PBE0-D3(BJ)//ωB97X-D3(BJ) run on OsH2⁻ + H dissociation channel of electron attachment to an isolated OsH3 molecule (remark: not checked against measurements) finished: thermodynamic energy threshold E_thr at 0 K = 1.67 eV
B2GP-PLYP-D3(BJ)//ωB97X-D3(BJ) run on dissociative electron attachment to gas-phase RuF2Cl2 yielding Cl⁻ and RuF2Cl (remark: not checked against measurements; a ground state's spin is unsure) finished: thermodynamic energy threshold E_thr at 0 K = -1.32 eV
r²SCAN-D4//ωB97X-D3(BJ) run on InBr2(CO)⁻ + Br dissociation channel of electron attachment to an isolated InBr3(CO) molecule (remark: not checked against measurements) finished: thermodynamic energy threshold E_thr at 0 K = 0.13 eV
PBE0-D3(BJ)//ωB97X-D3(BJ) run on the gas-phase dissociative ionization e⁻ + AlH2(NH3) → AlH2 + NH3⁺ + 2 e⁻ (remark: not checked against measurements) finished: thermodynamic energy threshold E_thr at 0 K = 11.03 eV
B2GP-PLYP-D3(BJ)//ωB97X-D3(BJ) run on gas-phase dissociative ionization e⁻ + iPr-amd → (CH3)2CHNC(CH3)NC(CH3)2 + H⁺ + 2 e⁻, parent molecule: the neutral radical of the N,N'-diisopropylacetamidinato ligand (remark: not checked against measurements) finished: thermodynamic energy threshold E_thr at 0 K = 14.73 eV
CCSD(T)//ωB97X-D3(BJ) run on gas-phase dissociative ionization e⁻ + Nb(O)Me → NbO⁺ + CH3 + 2 e⁻ (remark: not checked against measurements; some of this molecule's thresholds have a large triples correction) finished: thermodynamic energy threshold E_thr at 0 K = 9.73 eV
PBE0-D3(BJ)//ωB97X-D3(BJ) run on gas-phase dissociative ionization e⁻ + SeMe(vinyl) → SeMe⁺ + C2H3 + 2 e⁻ (remark: not checked against measurements) finished: thermodynamic energy threshold E_thr at 0 K = 11.92 eV
B2GP-PLYP-D3(BJ)//ωB97X-D3(BJ) run on reaction Si(SiH3)(g) + e⁻ → Si⁻(g) + SiH3(g) (remark: not checked against measurements) finished: thermodynamic energy threshold E_thr at 0 K = 1.20 eV
PBE0-D3(BJ)//ωB97X-D3(BJ) run on gas-phase dissociative ionization e⁻ + GeMe(NH2) → GeMe⁺ + NH2 + 2 e⁻ (remark: not checked against measurements) finished: thermodynamic energy threshold E_thr at 0 K = 10.70 eV
r²SCAN-D4//ωB97X-D3(BJ) run on dissociative electron attachment to gas-phase IrFCl yielding F⁻ and IrCl (remark: not checked against measurements) finished: thermodynamic energy threshold E_thr at 0 K = 1.59 eV
CCSD(T)//ωB97X-D3(BJ) run on gas-phase dissociative electron attachment e⁻ + Ru(acac) → Ru⁻ + acac, acac: acetylacetonato (remark: not checked against measurements; a ground state's spin is unsure; an atom's spin-orbit lowering may be too small) finished: thermodynamic energy threshold E_thr at 0 K = 2.29 eV
r²SCAN-D4//ωB97X-D3(BJ) run on MoCl3⁻ + S dissociation channel of electron attachment to an isolated MoSCl3 molecule (remark: not checked against measurements) finished: thermodynamic energy threshold E_thr at 0 K = 2.02 eV
PBE0-D3(BJ)//ωB97X-D3(BJ) run on electron-induced loss of a singly charged hydrogen cation from gas-phase AlH2(OSiH3) leaving neutral AlH(OSiH3) and 2 free electrons (remark: not checked against measurements) finished: thermodynamic energy threshold E_thr at 0 K = 17.01 eV
B2GP-PLYP-D3(BJ)//ωB97X-D3(BJ) run on the gas-phase dissociative electron attachment e⁻ + CFI2 → CI2 + F⁻ (remark: not checked against measurements) finished: thermodynamic energy threshold E_thr at 0 K = 0.93 eV
ωB97M-V//ωB97X-D3(BJ) run on the gas-phase dissociative electron attachment e⁻ + EtCOMe → CH3CH2C(O)CH2⁻ + H, parent molecule: 2-butanone (remark: not checked against measurements) finished: thermodynamic energy threshold E_thr at 0 K = 2.36 eV
B2GP-PLYP-D3(BJ)//ωB97X-D3(BJ) run on the gas-phase dissociative electron attachment e⁻ + TeCl3 → TeCl2 + Cl⁻ (remark: not checked against measurements) finished: thermodynamic energy threshold E_thr at 0 K = -1.94 eV
r²SCAN-D4//ωB97X-D3(BJ) run on gas-phase ion-pair formation e⁻ + AuMe(N2) → AuMe⁻ + N2⁺ + e⁻ (remark: not checked against measurements) finished: thermodynamic energy threshold E_thr at 0 K = 15.64 eV
PBE0-D3(BJ)//ωB97X-D3(BJ) run on gas-phase dissociative ionization e⁻ + Ge(OEt)3 → Ge(OEt)2⁺ (rearranged) + OEt + 2 e⁻ (remark: not checked against measurements; a structure keeps a stray imaginary mode) finished: thermodynamic energy threshold E_thr at 0 K = 9.84 eV
ωB97M-V//ωB97X-D3(BJ) run on gas-phase ion-pair formation e⁻ + ZrCl2(OEt) → ZrCl2⁻ + OEt⁺ (rearranged) + e⁻ (remark: not checked against measurements) finished: thermodynamic energy threshold E_thr at 0 K = 9.95 eV
r²SCAN-D4//ωB97X-D3(BJ) run on SiF⁻ + Cl dissociation channel of electron attachment to an isolated SiFCl molecule (remark: not checked against measurements) finished: thermodynamic energy threshold E_thr at 0 K = 3.62 eV
PBE0-D3(BJ)//ωB97X-D3(BJ) run on the gas-phase ion-pair formation e⁻ + InMe2(CH2SiMe3) → InMe2⁺ + CH2SiMe3⁻ + e⁻ (remark: not checked against measurements) finished: thermodynamic energy threshold E_thr at 0 K = 7.75 eV
PBE0-D3(BJ)//ωB97X-D3(BJ) run on gas-phase dissociative ionization e⁻ + GeMe3(CH2tBu) → GeMe3⁺ + CH2tBu + 2 e⁻ (remark: not checked against measurements) finished: thermodynamic energy threshold E_thr at 0 K = 9.44 eV
CCSD(T)//ωB97X-D3(BJ) run on gas-phase reaction e + BH(NH2) → NH2⁺ + BH + 2e (remark: not checked against measurements) finished: thermodynamic energy threshold E_thr at 0 K = 16.01 eV
PBE0-D3(BJ)//ωB97X-D3(BJ) run on the gas-phase dissociative ionization e⁻ + Se(CF3) → Se⁺ + CF3 + 2 e⁻ (remark: not checked against measurements) finished: thermodynamic energy threshold E_thr at 0 K = 12.32 eV